First-principles data

Crystal & Space group & Functional & Remark & Result \\
\hline
Mo$_5$Sn & Cmmm, no. 65 & AM05 & doubtful: it includes the strain energy of another functional's geometry & formation energy per atom 0.16 eV atom⁻¹ \\
In$_4$NiPt$_2$ & R$\bar{3}$m, no. 166 & PET-OMat-S (machine-learned potential) & - & V/N 21.0 Å³/atom \\